DFT results

DFT-PBEsol predicts that a neutral vacancy on the cobalt sublattice (VCo) (site 2 of 3) in monoclinic Co3Fe5B8 (space group Pm) (32-atom cell) has a DOS near E_F (about ±0.4 eV) of 0.680 states/eV per atom, an electron spin polarization in an energy window around E_F of -46.38 %, a net spin magnetization integrated over the cell of 9.334 μB and a max. atomic spin moment m_s of 1.273 μB.

mBEEF gives Pt substituting for W in WAs2 (space group C2/m) (8.33% Pt) a DOS near E_F (about ±0.4 eV) of 0.380 states/eV per atom.

DFT-PBEsol predicts that orthorhombic Co2Ru4NbTa (space group Pmm2) has a DOS near E_F (about ±0.4 eV) of 1.111 states/eV per atom.

DFT-PBEsol gives a (0001)-oriented rhombohedral BiAs3 surface (space group R-3m) (11.0 Å film) a DOS near E_F (about ±0.2 eV) of 0.188 states/eV per atom.

MACE-MPA-0 (machine-learned potential) gives triclinic Au7GaCa6 (space group P1) (middle pair) (remark: doubtful: the cells may differ in a second way, such as a distortion that only some of them made, so their differences needn't come from the stated change) a pair binding energy (negative = bound) of -0.226 eV.

r2SCAN+D3(BJ)-ATM+SOC predicts that a (100)-oriented tetragonal SnMg2SrSi surface (space group I4mm) (6.9 Å film) has a DOS near E_F (about ±0.2 eV) of 0.490 states/eV per atom.

DFT (LDA) predicts that an iridium atom occupying a germanium lattice site (IrGe) in stannite-type copper zinc germanium selenide (1 in 4) (remark: doubtful: it includes the strain energy of another functional's geometry) has an energy of substitution of 1.83 eV.

DFT-PBEsol predicts that trigonal Ni8CoMn2Fe (space group P-31m) has a v_L (polycrystal) of 5.897 km s⁻¹, a polycrystalline transverse sound velocity of 3.259 km s⁻¹ and a θ_D from elastic constants of 491.8 K.